DFT results

## orthorhombic AsCuNa2 (#63)
r2SCANh results
magnetic moment per atom: 0.0 μ_B/atom

## orthorhombic Ba2S3 (#71)
DFT-PBE results
magnetic moment per atom: 0.0 μ_B/atom

## BaPt3Al4 (P4/mmm)
DFT-r2SCAN results
magnetic moment per atom: 0.0 μ_B/atom

## monoclinic manganese tellurite (#9)
r2SCAN+U results
magnetic moment per atom: 0.0 μ_B/atom

## rhombohedral Au3Bi2K2Na (#160)
r2SCAN+rVV10 results
magnetic moment per atom: 0.0 μ_B/atom

## Mg2S5 (Pc)
DFT-r2SCAN results
magnetic moment per atom: 0.0 μ_B/atom

## tetragonal Cl5CsInLi (#129)
r2SCAN+rVV10 results
magnetic moment per atom: 0.0 μ_B/atom

## orthorhombic Cl4Li2V (#74)
DFT-r2SCAN results
magnetic moment per atom: 0.0 μ_B/atom

## trigonal Co4GeSi2Ti3 (#156)
DFT-r2SCAN results
magnetic moment per atom: 0.0 μ_B/atom

## rhombohedral sodium hexafluorophosphate (#148)
DFT-r2SCAN results
magnetic moment per atom: 0.0 μ_B/atom

## monoclinic magnesium hafnate (#12)
PBE0 results
magnetic moment per atom: 0.0 μ_B/atom

## Cs10Fe2O3Se5 (P-3m1)
r2SCAN+rVV10 results
magnetic moment per atom: 0.0 μ_B/atom

## tetragonal OsTaW2 (#131)
DFT-r2SCAN results
magnetic moment per atom: 0.0 μ_B/atom

## cubic K3NbSe4 (#217)
r2SCAN+rVV10 results
magnetic moment per atom: 0.0 μ_B/atom

## trigonal CrKNi2O6 (#162)
r2SCAN+rVV10 results
remark: the magnetic order is undecided
magnetic moment per atom: 0.3 μ_B/atom

## monoclinic C2N2Se2Sr (#15)
r2SCAN+rVV10 results
magnetic moment per atom: 0.0 μ_B/atom